Ga2O3 with an amorphous structure, O atom (bonded to 3 Ga; 2.59 Å from the defect) at interstitial H (charge -1; as H on metal; nearest metals Ga at 1.6 Å, Ga at 2.5 Å, Ga at 2.6 Å, Ga at 2.8 Å and Ga at 3.7 Å) | DFT (r2SCAN) (remark: such values missed their lab check; a learned potential made the glass; usually not the lowest form at this charge; includes a lasting rearrangement of the glass) | ¹⁷O quadrupole coupling C_Q (eQV_zz/h) 5.18 MHz | asymmetry parameter η of the electric field gradient tensor 0.57
reaction Ni(acac)2* + H* → Ni(acac)* + Hacac* on Al/Ni-terminated NiAl(110), Hacac: acetylacetone (enol), acac: acetylacetonate | harmonic transition-state theory on RPBE//rev-vdW-DF2 (remark: only an estimate, as no saddle converged) | log10 of the forward rate constant in site⁻¹ s⁻¹ at 200 °C and unit coverages -0.1 | log10 of the forward rate constant in site⁻¹ s⁻¹ at 300 °C and unit coverages 2.1 | log10 of the forward rate constant in site⁻¹ s⁻¹ at 400 °C and unit coverages 3.6 | log10 of the backward rate constant in site⁻¹ s⁻¹ at 300 °C and unit coverages 9.7
bare molybdenum(110) versus amorphous SiO2, OH coverage 4.1 nm⁻², initial uptake of bis(diethylamino)silane after the inhibitor aniline (100 Pa; a layer with a one-molecule gap in each cell wherever it stays), precursor pressure of 10 Pa | transition-state theory on optB88-vdW//r²SCAN+rVV10 (no better than guessing on published processes) (remark: r2SCAN+rVV10 missed its lab check on sticking probabilities; first steps on ideal surfaces, not a film's selectivity; one patch of a glass that a learned potential made; the reference surface relaxed to a lower form; the slab has a lower form; this approach missed its lab check on selectivity; uptake on Mo(110) may be too high) | log10 of the Mo(110)/SiO2 uptake rate ratio at 150 °C 0.0 | log10 of the Mo(110)/SiO2 uptake rate ratio at 250 °C 0.0 | log10 of the Mo(110)/SiO2 uptake rate ratio at 350 °C 0.3
amorphous In-Ga-Zn oxide (In:Ga:Zn = 4:1:1), In atom (with a share of the trapped electrons; neighbours O at 2.04, 2.14, 2.17 and 2.21 Å; nearest metal In at 3.14 Å; 1.96 Å from the defect) at an O vacancy (charge 0; the missing O was bonded to 4 In; nearest metals In at 1.6 Å, In at 2.0 Å, In at 2.2 Å, In at 2.6 Å and Ga at 3.7 Å) | HSE06 on r²SCAN geometries (remark: such values missed their lab check, which had only other elements; a learned potential made the glass; it may ionize in a larger cell) | ¹¹⁵In NQCC (C_Q) -303 MHz | asymmetry parameter η of the electric field gradient tensor 0.07
one Cl atom replacing one Al atom 5.4 Å under the Al-terminated (110) face of Al3Ti | rev-vdW-DF2 | perpendicular height of chlorine measured from the outermost atoms of the clean surface -5.30 Å | off-centre displacement of the chlorine atom 0.06 Å | minimum Cl–Ti interatomic distance 2.77 Å | minimum Cl–Al interatomic distance 2.78 Å | AIM atomic charge q_Cl -0.95 e | maximum atomic displacement d_max in the host 0.19 Å
OH/NH-terminated β-Si3N4(0001) (6.0 and 6.0 nm⁻², respectively), ordered monolayer of the aminosilane C6H17NSi (O-H* + R-SiMe2(NMe2) → O-SiMe2R* + HNMe2, R = ethyl), 2 × 10¹⁴ molecules/cm², 1 per cell | rev-vdW-DF2 (remark: this kind of calculation missed its lab check; such changes were mostly too negative) | Φ_coated − Φ_uncoated (step in E_vac at zero band bending) -1.13 eV
gas-phase reaction AsEtCl2 → AsCl2 + Et | a collision-limit estimate on r²SCAN-D4//PBE0-D3(BJ) (remark: not checked against measurements) | log10 of an upper bound on the high-pressure rate constant in s⁻¹ at 200 °C -5.5 | log10 of an upper bound on the high-pressure rate constant in s⁻¹ at 300 °C -1.1 | log10 of an upper bound on the high-pressure rate constant in s⁻¹ at 400 °C 2.0
thermal ALD of Mo on Mo(110) from Mo(CH2CHCH2)Cp(CO)2, then O3, doses: 10 Pa for 2 s then 100 Pa for 10 s, with 5 s purges | a mean-field microkinetic model on r²SCAN+rVV10//rev-vdW-DF2 (worse than guessing on published processes) (remark: this model missed its lab check; the precursor already loosens a ligand as it lands; the model has no sink for the precursor's carbon, so any that stays limits growth; saturation is unsure, as dense layers rebuild the surface; no growth of Mo, with solid MoO2 favoured; that may be false, as this functional puts deposition too far uphill) | net areal density of Mo atoms added per cycle at 100 °C 0.00 atoms/nm²
gas-phase reaction vtms → CH3CHCH2 + Si(CH3)2, vtms: vinyltrimethylsilane, SiC5H12 | CCSD(T)//PBE0-D3(BJ) (remark: not checked against measurements) | molar reaction enthalpy at 298 K 258.6 kJ mol⁻¹
GeH4 on OH/H-terminated Si(100)-(2×1), one of each per dimer, with the OH groups all on one side of the dimer row, molecularly adsorbed at 0.85 per nm² | r²SCAN+rVV10 | surface deformation energy 0.02 eV | molecular deformation energy on adsorption 0.00 eV | interaction energy between the distorted adsorbate and distorted surface -0.27 eV | change in nonlocal dispersion energy on adsorption -0.16 eV | zero-point energy change upon adsorption (ΔZPE) 0.04 eV | highest harmonic wavenumber of the adsorbate 2183 cm-1
the reaction SiCl3N(C(CH3)(NCH3))(CH3)* → SiCl2N(C(CH3)(NCH3))(CH3)* + Cl* on Si-terminated CoSi2(111) | harmonic transition-state theory on RPBE//rev-vdW-DF2 (remark: a lower, chelated state may have been missed; the saddle is mainly another motion than the bond's breaking; the reactant is unbound in this method, so this means little) | log10 of the forward rate coefficient in s⁻¹ at 200 °C 6.0 | log10 of the forward rate coefficient in s⁻¹ at 300 °C 7.3 | log10 of the forward rate coefficient in s⁻¹ at 400 °C 8.2
dissociation of adsorbed Mo(NH2) into adsorbed Mo(NH) and H on Mo/N-terminated β-Mo2N(001) | rev-vdW-DF2 (remark: this method puts whole depositions too far uphill; the program warned about an electronic state) | reaction energy with each species adsorbed separately 0.09 eV
Te-doped GaAs (F-43m, 6.25% of As sites substituted, 1.4×10²¹ cm⁻³), periodic dopants in the neutral charge state, lattice vectors of the r2SCAN-relaxed undoped host, spin-orbit effects omitted | TASK on r²SCAN geometries (remark: not checked against measurements; the sampled k-points may miss some valleys) | Fermi energy EF above the conduction-band minimum (CBM) 0.754 eV
diffusion of the Al vacancy along the Σ5 (210)[001] symmetric tilt grain boundary in CsCl-type RuAl | RPBE (remark: not checked against measurements) | [001] migration barrier 1.35 eV | [1-20] migration barrier 2.54 eV
tetragonal Pt5AgSi (space group P4/mmm, #123) | RPBE (remark: not checked against measurements) | areal ballistic conductance for transport normal to the (001) plane 0.837 ×10¹⁵ S/m² | areal ballistic conductance for transport normal to the (100) plane 0.866 ×10¹⁵ S/m² | areal ballistic conductance for transport normal to the (110) plane 0.853 ×10¹⁵ S/m² | areal ballistic conductance for transport normal to the (101) plane 0.894 ×10¹⁵ S/m² | areal ballistic conductance for transport normal to the (111) plane 0.853 ×10¹⁵ S/m² | average Sharvin conductance per unit area over all plane orientations 0.872 ×10¹⁵ S/m²
one Mg atom on free-standing graphene with a trivacancy | rev-vdW-DF2 on r²SCAN+rVV10 geometries (remark: not checked against measurements; leaving the opening costs more) | through-sheet diffusion barrier from where the atom lands 0.38 eV